First-principles data

Compound & Symmetry & System & Theory & Result & measured \\
\hline
Cs$_{7}$(CN)Br$_{6}$ & P1 & - & r2SCAN & theoretical density 4.23 g/cm³; atomisation energy per atom 3.37 eV/atom & - \\
layered hexagonal AlN & P63/mmc & - & r2SCAN & theoretical density 3.50 g/cm³; E$_{hull}$ (compound itself excluded from the hull) 113 meV/atom; atomisation energy per atom 5.71 eV/atom & AlN (P63mc): cohesive energy = 267 kcal/mol; AlN (wurtzite, P63mc): density = 3.26 g/cm³ (300 K) \\
Au2 Mo1 O6 Ru1 & P21/m & - & r2SCAN & theoretical density 6.92 g/cm³; E$_{hull}$ (compound itself excluded from the hull) 119 meV/atom; atomisation energy per atom 4.67 eV/atom & - \\
SrCuIn$_{5}$ intermetallic & P2$_{1}$/m & - & r2SCAN & theoretical density 6.97 g/cm³; E$_{hull}$ (compound itself excluded from the hull) 38 meV/atom; atomisation energy per atom 2.80 eV/atom; density of states at the Fermi level 0.34 per eV per atom & - \\
Ga$_{2}$SiTe$_{5}$ & C2 & - & r2SCAN+rVV10 & theoretical density 5.16 g/cm³; E$_{hull}$ (compound itself excluded from the hull) 45 meV/atom; atomisation energy per atom 3.15 eV/atom & - \\
Sr5Ru3 & R-3m & - & r2SCAN & theoretical density 4.11 g/cm³; atomisation energy per atom 3.40 eV/atom; density of states at the Fermi level 0.63 per eV per atom & - \\
In3B4 & P-3m1 & - & PBEsol & theoretical density 6.08 g/cm³; density of states at the Fermi level 0.22 per eV per atom & - \\
ZnCr4N5 & I4/m & - & r2SCAN & theoretical density 6.32 g/cm³; E$_{hull}$ (compound itself excluded from the hull) 103 meV/atom; atomisation energy per atom 4.54 eV/atom; density of states at the Fermi level 0.58 per eV per atom & - \\
barium zirconium tungsten nitride BaZrWN$_{4}$ & P2$_{1}$2$_{1}$2$_{1}$ & - & r2SCAN & theoretical density 6.84 g/cm³; E$_{hull}$ (compound itself excluded from the hull) 3 meV/atom; atomisation energy per atom 6.17 eV/atom & - \\
Ni$_{2}$GeTe$_{5}$ & Pm & - & r2SCAN+rVV10 & theoretical density 7.19 g/cm³; E$_{hull}$ (compound itself excluded from the hull) 97 meV/atom; atomisation energy per atom 3.40 eV/atom; density of states at the Fermi level 0.58 per eV per atom & - \\
Co2(CN2)N & P-4m2 & - & r2SCAN & theoretical density 4.24 g/cm³; E$_{hull}$ (compound itself excluded from the hull) 158 meV/atom; atomisation energy per atom 5.09 eV/atom; density of states at the Fermi level 0.36 per eV per atom & - \\
copper molybdenum sulfide Cu$_{2}$Mo$_{2}$S$_{5}$ & P$\bar{3}$m1 & - & r2SCAN+rVV10 & theoretical density 5.54 g/cm³; E$_{hull}$ (compound itself excluded from the hull) 195 meV/atom; atomisation energy per atom 4.50 eV/atom; density of states at the Fermi level 0.29 per eV per atom & - \\
zirconium tungsten molybdenum oxide ZrWMoO$_{7}$ & C2/m & - & r2SCAN+rVV10 & theoretical density 5.08 g/cm³; E$_{hull}$ (compound itself excluded from the hull) 287 meV/atom; atomisation energy per atom 6.47 eV/atom & - \\
Ga$_{8}$BiAs$_{6}$N & F$\bar{4}$3m & - & r2SCAN & theoretical density 5.75 g/cm³; E$_{hull}$ (compound itself excluded from the hull) 195 meV/atom; atomisation energy per atom 3.17 eV/atom; density of states at the Fermi level 0.13 per eV per atom & - \\
Nb$_{2}$Sb$_{2}$O$_{7}$ & C2/c & nonmagnetic calculation & r2SCAN+rVV10 & theoretical density 5.73 g/cm³; atomisation energy per atom 5.81 eV/atom & - \\
magnesium tin phosphide Mg$_{6}$Sn$_{5}$P$_{12}$ & I$\bar{4}$3m & - & r2SCAN & theoretical density 2.94 g/cm³; E$_{hull}$ (compound itself excluded from the hull) 236 meV/atom; atomisation energy per atom 3.11 eV/atom & - \\
Ca6ZrO8 & Fm-3m & no spin & r2SCAN & theoretical density 3.51 g/cm³; atomisation energy per atom 6.06 eV/atom & - \\
KNO & Imm2 & - & r2SCAN+rVV10 & theoretical density 2.04 g/cm³; E$_{hull}$ (compound itself excluded from the hull) 121 meV/atom; atomisation energy per atom 3.66 eV/atom & - \\
Ba$_{3}$Zn$_{2}$Sc$_{2}$As$_{2}$O$_{5}$ & I4/mmm & - & r2SCAN & theoretical density 5.74 g/cm³; atomisation energy per atom 5.20 eV/atom & - \\
hafnium oxide HfO$_{2}$ & Pnma & - & r2SCAN+rVV10 & theoretical density 10.17 g/cm³; atomisation energy per atom 7.96 eV/atom & HfO2 (phase not stated): density = 10.108 g/cm³ (X-ray diffraction), cohesive energy = 7.815 eV per atom (heats of formation) \\
titanium technetium oxide Ti$_{2}$TcO$_{6}$ & Imm2 & - & r2SCAN & theoretical density 4.56 g/cm³; E$_{hull}$ (compound itself excluded from the hull) 61 meV/atom; atomisation energy per atom 6.34 eV/atom & - \\
yttrium manganese iron oxide Y$_{2}$MnFeO$_{6}$ & P2$_{1}$/c & - & r2SCAN & theoretical density 5.69 g/cm³; E$_{hull}$ (compound itself excluded from the hull) 6 meV/atom; atomisation energy per atom 6.23 eV/atom & - \\
hafnium boride Hf$_{2}$B & P$\bar{3}$m1 & - & r2SCAN & theoretical density 12.47 g/cm³; E$_{hull}$ (compound itself excluded from the hull) 45 meV/atom; atomisation energy per atom 6.79 eV/atom; density of states at the Fermi level 0.64 per eV per atom & - \\
Y2Si5 & P1 & - & r2SCAN & theoretical density 3.75 g/cm³; E$_{hull}$ (compound itself excluded from the hull) 49 meV/atom; atomisation energy per atom 5.01 eV/atom; density of states at the Fermi level 0.28 per eV per atom & - \\